First-principles data

We ran r2SCAN meta-GGA on a free-standing 0.63 nm diameter [001] nanowire of Pt2Si (I4/mmm) (12 atoms per repeat, as Pt8Si4) and found that its electronic density of states at the Fermi energy, N(E_F) is 0.620 states/(eV atom).
When a free-standing [100] NW (diameter 1.7 nm) of tetragonal tantalum monophosphide (I4_1md) (48 atoms/cell, cell formula Ta24P24) is calculated with r2SCAN meta-GGA (remark: magnetic here, unlike the bulk, perhaps spuriously), the electronic density of states at the Fermi energy, N(E_F) is 0.348 states/(eV atom).
We ran r2SCAN meta-GGA on a free-standing 0.44 nm diameter [10-10] nanowire of Pt2Al3 (P-3m1) (7 atoms per repeat, as Al4Pt3) (remark: partly reconstructed from the ideal cut) and found that its smeared DOS at E_F (Fermi level inside the gap) is 0.107 states/(eV atom).
We ran r2SCAN on PBEsol geometries on random substitution of aluminum by niobium in cubic ruthenium monoaluminide (Pm-3m) (6.1 defects per 100 lattice sites, i.e. 12% of the Al sublattice) and found that its electronic density of states at the Fermi energy, N(E_F) is 0.70 states/(eV atom).